r2SCAN+rVV10 with HSE06 band edges predicts that rutile RuO2 (101) on rhombohedral LaAlO3 (0001), lattice match 4 (remark: this method failed a lab check: a barrier's change between two metals on one substrate) has an n-type barrier height of 1.59 eV and a p-type barrier height of 3.65 eV.

r2SCAN+rVV10 with HSE06 band edges gives fcc Cu (111) on tetragonal La2Pd2O5 (100) (remark: this method failed a lab check: a barrier's change between two metals on one substrate) an n-type barrier height of 0.668 eV and a p-type barrier height of 2.19 eV.

r2SCAN+rVV10 with HSE06 band edges predicts that Cr(110) on Mg2SiO4(100) (olivine structure) has an n-type barrier height of 2.42 eV.

r2SCAN+rVV10 with HSE06 band edges predicts that Pm-3m TmIn3(111) on P63mc AlN(0001)A, fit 2 (remark: this method failed a lab check: a barrier's change between two metals on one substrate; 4f levels left out) has an n-type barrier height of 2.75 eV and a p-type barrier height of 2.90 eV.

r2SCAN+rVV10 with HSE06 band edges gives fcc Ni (110) on hexagonal AlN (11-20), lattice match 3 (remark: this method failed a lab check: a barrier's change between two metals on one substrate) an n-type barrier height of 3.12 eV and a p-type barrier height of 2.53 eV.

r2SCAN+rVV10 with HSE06 band edges predicts that fcc Au (111) on rock-salt KI (100) (remark: this method failed a lab check: a barrier's change between two metals on one substrate) has an n-type barrier height of 2.62 eV and a p-type barrier height of 2.09 eV.

r2SCAN with HSE06 band edges gives the Ge (001)–ZrN interface (remark: this method failed a lab check: a barrier's change between two nitrides or other such compounds on Si or Ge) an n-type barrier height of 0.698 eV and a p-type barrier height of -0.0449 eV.

r2SCAN+rVV10 with HSE06 band edges predicts that hexagonal Ti (0001) on cubic BaF2 (111) (remark: this method failed a lab check: a barrier's change between two metals on one substrate) has an n-type barrier height of 1.46 eV and a p-type barrier height of 7.37 eV.

r2SCAN+rVV10 with HSE06 band edges gives Fm-3m Al(110) on Pnma SnSe(100) (remark: this method failed a lab check: a barrier's change between two metals on one substrate) an n-type barrier height of 0.263 eV and a p-type barrier height of 0.720 eV.

r2SCAN+rVV10 with HSE06 band edges gives Fm-3m Au(110) on P42/mnm GeO2(110), fit 2 (remark: this method failed a lab check: a barrier's change between two metals on one substrate) an n-type barrier height of 0.443 eV and a p-type barrier height of 3.31 eV.

r2SCAN+rVV10 with HSE06 band edges gives bcc Mo (110) on cubic MgAl2O4 (100), lattice match 2 (remark: this method failed a lab check: a barrier's change between two metals on one substrate) an n-type barrier height of 2.61 eV and a p-type barrier height of 4.66 eV.

r2SCAN+rVV10 with HSE06 band edges predicts that Pm-3m TiRe(100) on P4/nmm Ba2OTe(001) (remark: this method failed a lab check: a barrier's change between two metals on one substrate) has an n-type barrier height of 0.313 eV and a p-type barrier height of 2.10 eV.

r2SCAN+rVV10 with HSE06 band edges gives the NiTe2–MoTe2 monolayer interface (remark: this method failed a lab check: a barrier's change between two contacts, against spectra) an n-type barrier height of 0.725 eV and a p-type barrier height of 0.650 eV.

r2SCAN+rVV10 with HSE06 band edges gives a Hf (0001)/LiYF4 (101) stack an n-type barrier height of 3.16 eV.

r2SCAN+rVV10 with HSE06 band edges gives trigonal SiTe2 (0001) on hexagonal GaS (0001) (remark: this method failed a lab check: a barrier's change between two metals on one substrate) an n-type barrier height of 1.10 eV and a p-type barrier height of 1.18 eV.

r2SCAN+rVV10 with HSE06 band edges predicts that fcc Co (110) on monoclinic V2O5 (001) (remark: this method failed a lab check: a barrier's change between two metals on one substrate) has an n-type barrier height of 0.359 eV and a p-type barrier height of 2.47 eV.